Calculated properties

* YScN2 (space group P4/mmm), (110) surface, 11.7 Å film: GGA-PBEsol mean nearest-neighbor separation 2.258 Å, slab thickness between the outermost nuclei 9.454 Å, minimum nearest-neighbour distance 2.140 Å
* (110)-oriented chalcopyrite InAgTe2 surface, 4.5 Å thick: r²SCAN mean nearest-neighbor separation 2.722 Å, slab thickness between the outermost nuclei 3.301 Å, minimum nearest-neighbour distance 2.705 Å
* (010)-oriented orthorhombic AuLa surface (space group Cmcm, #63), 5.7 Å thick: r²SCAN mean nearest-neighbor separation 3.083 Å, slab thickness between the outermost nuclei 3.079 Å, minimum nearest-neighbour distance 3.012 Å
* (11-20)-oriented trigonal TiMnAsSb surface (space group P3m1, #156), 5.6 Å thick: GGA-PBE mean nearest-neighbor separation 2.539 Å, slab thickness between the outermost nuclei 4.106 Å, minimum nearest-neighbour distance 2.478 Å
* (100)-oriented monoclinic CuCo surface (space group C2/m, #12), 12.1 Å thick: GGA-PBEsol mean nearest-neighbor separation 2.397 Å, slab thickness between the outermost nuclei 10.24 Å, minimum nearest-neighbour distance 2.343 Å
* (110)-oriented orthorhombic NiCoFe2B2 surface (space group Fmm2, #42), 7.0 Å thick: DFT-LDA mean nearest-neighbor separation 2.012 Å, slab thickness between the outermost nuclei 6.244 Å, minimum nearest-neighbour distance 1.915 Å
* beta-Y2Si2O7 (space group C2/m), (110) surface, 5.4 Å film: GGA-PBE mean nearest-neighbor separation 1.746 Å, slab thickness between the outermost nuclei 4.149 Å, minimum nearest-neighbour distance 1.631 Å
* (11-20)-oriented trigonal Zn3SSe2 surface (space group P3m1, #156), 8.0 Å thick: GGA-PBE mean nearest-neighbor separation 2.367 Å, slab thickness between the outermost nuclei 6.503 Å, minimum nearest-neighbour distance 2.283 Å